{"formula": "AlN(0001), with three F for every four top Al atoms", "case": "surface Al atom (bonded to F and 3 N; 1.7 Å below the adsorbate-free surface's top heavy atom) beside intact adsorbed NH3, coverage 1.00 per nm²", "xc": "r2SCAN ΔSCF on r2SCAN+rVV10 geometries", "remark": "its lab check passed, but had no case like this; the slab has an unscreened polarization field; the slab's own field lowers the top's lines by roughly 0.55 eV against the substrate's; a bond of the surface opens", "XPS chemical shift of Al 2p3/2 from the substrate component [eV]": -0.21, "Al 2p3/2 CLS in the initial-state approximation, relative to the substrate peak [eV]": -0.62}
{"formula": "hydroxylated α-Al2O3(0001) (15.3 bridging OH/nm²)", "case": "Al atom (bonded to 3 N, and to O of the surface) of intact adsorbed Al(NMe2)3, at a coverage of 0.73/nm²", "xc": "PBEsol ΔSCF on r2SCAN+rVV10 geometries", "remark": "not checked against measurements", "core-level Al 2p3/2 binding-energy shift (relative to Al bonded to 3 N in gaseous Al(NMe2)3) [eV]": -1.29}